β-Si₃N₄(0001) (NH₂: 6.0 nm⁻², NH: 6.0 nm⁻²), etch step (*N)SiF3 + HF(g) + MeOH(g) → *NH + CH3OH(g) + SiF4(g) (HF breaking the last Si-N back bond, with MeOH as the proton's relay; once the site has reacted with 2 HF; the site also has a dative bond), in-plane cell area of 1.50 nm²
functional: rev-vdW-DF2//r2SCAN+rVV10
remark: not checked against measurements; the reference surface relaxed to a lower form
co-adsorption energy of both molecules before reaction (negative if bound): -1.24 eV
reaction energy (from the separated reactants to the separated products): -0.52 eV

Si0.5Ge0.5(100), with OH on each dimer's Si and H on its Ge, on alternate sides of the row, etch step (*GeH)(*Si)2Si(OH) + HF(g) + HF(g) → (*GeH)(*Si)2SiF + HF(g) + H2O(g) (HF replacing OH, with a second HF as the proton's relay), at the Si that starts bonded to O at 1.66, Si at 2.35, Si at 2.36 and Ge at 2.47 Å, whose 1.66 Å bond breaks, 1.22 nm² cell
functional: rev-vdW-DF2//r2SCAN+rVV10
remark: not checked against measurements; one random arrangement of the alloy
co-adsorption energy of both molecules before reaction (negative if bound): -1.39 eV
reaction energy (from the separated reactants to the separated products): -0.38 eV
reaction energy (from the separated reactants to the adsorbed products, before desorption): -1.14 eV
desorption energy of both gaseous products: 0.77 eV

OH-terminated a-SiO₂, 4.1 OH/nm², etch step (*O)3Si(OH) + HF(g) + NH3(g) → (*O)2SiF(OH) + *OH + NH3(g) (HF breaking the Si-O back bond, with NH3 as the proton's relay), at one SiO₄ unit with initial-state Si–O distances of 1.59, 1.61, 1.64 and 1.65 Å, lateral cell area 1.45 nm²
functional: RPBE//r2SCAN+rVV10
remark: not checked against measurements; a proton is already shared or passed in the adsorbed state; one patch of a glass that a learned potential made; one site of one small amorphous model; the surface is metastable, as it has a lower form
co-adsorption energy of both molecules before reaction (negative if bound): -1.20 eV

GaN(101̄0) with each topmost Ga capped by one NH₂ and each topmost N by one H, etch step *Ga + *NH + HF(g) + NH3(g) → *Ga-F + *NH-H + NH3(g) (HF splitting its H-F bond over Ga and NH, with NH3 as the proton's relay), in-plane cell area of 0.99 nm²
functional: rev-vdW-DF2//r2SCAN+rVV10
remark: not checked against measurements
co-adsorption energy of both molecules before reaction (negative if bound): -1.06 eV